First-principles data

- C (space group Fd-3m), Co on C's site, charge -2, 3 unpaired electrons, no free-carrier scattering, 1e20 defects/cm³: PBEsol (partly with r2SCAN force constants) + T-matrix and Boltzmann transport (remark: the same calculation in r2SCAN missed its lab check on dopants that give free carriers; leaves out scattering by the defect's spin or reorientation; from a small supercell, whose images affect the defect strongly) κ<sub>L</sub> reduction at 300 K 75 %, thermal resistivity increment ΔW (300 K) 1.3 m K/kW
- monoclinic HfO2 (space group P21/c), interstitial Mg, charge +2, no free-carrier scattering, 1e20 defects/cm³, averaged over directions: HSE06 (partly with r2SCAN force constants) + T-matrix and Boltzmann transport (remark: the same calculation in r2SCAN missed its lab check on dopants that give free carriers; the defect's scattering is probably a little low; the host's anharmonic force constants fit less well than usual) κ<sub>L</sub> reduction at 300 K 18 %, thermal resistivity increment ΔW (300 K) 17 m K/kW
- zinc(II) oxide, iron interstitial, orientation-averaged, defect charge +3, spin moment 5 μ<sub>B</sub>, concentration 1·10²⁰ cm⁻³, neglecting scattering by free electrons and holes: PBEsol (partly with r2SCAN force constants) + T-matrix and Boltzmann transport (remark: the same calculation in r2SCAN missed its lab check on dopants that give free carriers; the defect's scattering is probably a little low; leaves out scattering by the defect's spin or reorientation) κ<sub>L</sub> reduction at 300 K 54 %, thermal resistivity increment ΔW (300 K) 25 m K/kW
- gallium(III) arsenide, gold interstitial, N<sub>defect</sub> = 1e20 cm^-3, charge state +1, free-carrier scattering omitted: PBEsol (partly with r2SCAN force constants) + T-matrix and Boltzmann transport (remark: the same calculation in r2SCAN missed its lab check on dopants that give free carriers; the defect's scattering is probably a little low; rough, as an atom is too loosely held to be harmonic) κ<sub>L</sub> reduction at 300 K 60 %, thermal resistivity increment ΔW (300 K) 42 m K/kW